a-InGaZnO4 (low density, 5.24 g/cc), O atom (bonded to 1 In, 1 Ga and 1 Zn; 3.18 Å from the defect) at an O vacancy holding one H (charge +1; as H on metal; the missing O was bonded to 2 Ga and 1 Zn; nearest metals Ga at 1.8 Å, Ga at 2.1 Å, Zn at 2.7 Å, In at 3.6 Å and In at 3.9 Å)
functional: r2SCAN
remark: such values missed their lab check; a learned potential made the glass
quadrupole coupling C_Q of ¹⁷O: 5.34 MHz
field-gradient asymmetry η: 0.39